{"formula": "YIn", "sg": "Cmcm", "xc": "r2SCAN meta-GGA", "mean Bader charge (Y) [e]": 1.57, "mean Bader charge (In) [e]": -1.57}
{"formula": "C6H14Mo2N2O8S4Zn", "sg": "P21", "xc": "r2SCAN+rVV10 shifted to the HSE06 gap", "refractive index at 589 nm (along b)": 1.96, "refractive index at 589 nm (at 51° from c)": 1.97, "refractive index at 589 nm (at 32° from a)": 2.16}
{"formula": "RaV12S16", "sg": "No. 8", "xc": "r2SCAN meta-GGA", "electrons per atom (filled shells, V 3d)": 3.8, "band centre from the valence band top (filled shells, V 3d) [eV]": -1.99, "electrons per atom (filled shells, S 3p)": 4.8, "band centre from the valence band top (filled shells, S 3p) [eV]": -4.01}
{"formula": "La2ScTiO6", "sg": "P21/c", "xc": "r2SCAN+U", "mean Bader basin volume (La) [Å³]": 17.9, "mean Bader basin volume (Sc) [Å³]": 8.1, "mean Bader basin volume (Ti) [Å³]": 7.8, "mean Bader basin volume (O) [Å³]": 13.0}
{"formula": "SrPbBr4", "sg": "P2/m", "xc": "r2SCAN+rVV10 shifted to the HSE06 gap", "refractive index at long wavelengths": 1.96, "electronic permittivity": 3.85, "refractive index at 589 nm": 2.03, "birefringence at long wavelengths": 0.079, "birefringence at 589 nm": 0.089, "Abbe number": 20}
{"formula": "Pd5TlAs", "sg": "No. 123", "xc": "HSE06 hybrid DFT", "theoretical band gap with spin-orbit coupling [eV]": 0.00}
{"formula": "PbLaO2(NO3)", "sg": "No. 8", "xc": "r2SCAN meta-GGA", "r2SCAN gap without the coupling [eV]": 2.45}
{"formula": "YSc2MgPt4", "sg": "R-3m", "xc": "r2SCAN meta-GGA", "field gradient Vzz (Mg) [×10²¹ V/m²]": -0.91, "field gradient's asymmetry (Mg)": 0.00, "quadrupole coupling size (Mg) [MHz]": 4.36, "highest NQR line (Mg) [MHz]": 1.31}
{"formula": "SrYNiSe3", "sg": "C2/m", "xc": "r2SCAN meta-GGA", "states at the Fermi level per eV per atom of its element (Sr 4d)": 0.023, "states at the Fermi level per eV per atom of its element (Y 4d)": 0.10, "states at the Fermi level per eV per atom of its element (Ni 3d)": 0.98, "states at the Fermi level per eV per atom of its element (Se 4p)": 0.073}
{"formula": "CaPdPb", "sg": "No. 62", "xc": "r2SCAN meta-GGA", "interband ε2 (0.5 eV)": 67, "interband ε2 (0.75 eV)": 44, "interband ε2 (1 eV)": 24, "interband ε2 (1.25 eV)": 23, "interband ε2 (1.5 eV)": 18, "interband ε2 (2 eV)": 11}
{"formula": "disilver oxalate", "sg": "No. 14", "xc": "r2SCAN meta-GGA", "distance to the next valence band [eV]": 0.00}
{"formula": "C9H4FeN2O4", "sg": "No. 14", "xc": "r2SCAN+rVV10 shifted to the HSE06 gap", "refractive index at long wavelengths": 1.83, "electronic permittivity": 3.34, "refractive index at 589 nm": 1.87, "birefringence at long wavelengths": 0.315, "birefringence at 589 nm": 0.349, "Abbe number": 25}
{"formula": "LiUI4Cl2", "sg": "C2", "xc": "HSE06 hybrid DFT", "theoretical band gap [eV]": 1.7}
{"formula": "Sc2ZrRu3", "sg": "No. 123", "xc": "r2SCAN meta-GGA", "states at the Fermi level [per eV per atom]": 0.48}
{"formula": "C6H12ClNO3", "sg": "No. 4", "xc": "r2SCAN+rVV10", "energy above hull [meV/atom]": 146, "cohesive energy [eV/atom]": 4.35, "density [g/cm³]": 1.54}
{"formula": "La4CeN5", "sg": "No. 79", "xc": "r2SCAN meta-GGA", "interband ε2 (3 eV)": 5.3, "interband ε2 (5 eV)": 4.2}
{"formula": "Mg2AgZn16", "sg": "No. 160", "xc": "r2SCAN meta-GGA", "elastic constant (C11) [GPa]": 117, "elastic constant (C12) [GPa]": 74.3, "elastic constant (C13) [GPa]": 56.4, "elastic constant (C33) [GPa]": 156, "elastic constant (C44) [GPa]": 17.4, "elastic constant (C14) [GPa]": 2.7}
{"formula": "Y6SbAs3Se2", "sg": "C2/m", "xc": "r2SCAN+rVV10", "interband ε2 (0.5 eV)": 3.2, "interband ε2 (0.75 eV)": 1.1, "interband ε2 (1 eV)": 0.91, "interband ε2 (1.25 eV)": 1.7, "interband ε2 (1.5 eV)": 2.2, "interband ε2 (2 eV)": 4.3}
{"formula": "Sc6Ru5Ag", "sg": "Immm", "xc": "r2SCAN meta-GGA", "resistivity times mean free path along worst axis [×10⁻¹⁶ Ω m²]": 11.5}
{"formula": "PdPt3Sb8", "sg": "No. 148", "xc": "r2SCAN meta-GGA", "interband ε2 (0.5 eV)": 8.1, "interband ε2 (0.75 eV)": 18, "interband ε2 (1 eV)": 23, "interband ε2 (1.25 eV)": 19, "interband ε2 (1.5 eV)": 29, "interband ε2 (2 eV)": 35}
{"formula": "NaIn(IO3)4", "sg": "No. 14", "xc": "r2SCAN+rVV10", "mean Bader basin volume (Na) [Å³]": 8.2, "mean Bader basin volume (In) [Å³]": 11.6, "mean Bader basin volume (I) [Å³]": 15.9, "mean Bader basin volume (O) [Å³]": 15.3}
{"formula": "C8H12MnN10O2", "sg": "No. 9", "xc": "r2SCAN+rVV10", "mean Bader charge (Mn) [e]": 1.56, "mean Bader charge (C) [e]": 0.76, "mean Bader charge (O) [e]": -1.27, "mean Bader charge (N) [e]": -0.66, "mean Bader charge (H) [e]": 0.12}
{"formula": "MgNbPd6", "sg": "No. 123", "xc": "r2SCAN meta-GGA", "mean Bader charge (Mg) [e]": 1.60, "mean Bader charge (Nb) [e]": 1.55, "mean Bader charge (Pd) [e]": -0.53}
{"formula": "CsBePuSe3", "sg": "P21/m", "xc": "r2SCAN+rVV10", "electron mass (along b) [m_e]": 8.0}